Computed values

[r2SCAN+rVV10] Zr2Te3 [C2/m]: net magnetic moment = 0.00 μB per atom
[r²SCAN] ZrAl4C4 [P-3m1]: net magnetic moment = 0.00 μB per atom
[r2SCAN+rVV10] Ti8N5 [P-4m2]: net magnetic moment = 0.00 μB per atom
[r²SCAN] CdSnAsP [I212121]: net magnetic moment = 0.00 μB per atom
[r2SCAN+rVV10] AlZnAsSe [Pmm2]: net magnetic moment = 0.00 μB per atom
[r²SCAN] Nd4PdO7 [P-1] (remark: 4f moments left out): net magnetic moment = 0.00 μB per atom
[HSE] Sr3MgGa8Se16O48 [P1]: net magnetic moment = 0.00 μB per atom
[r²SCAN] HgAsO3 [P-31m]: net magnetic moment = 0.00 μB per atom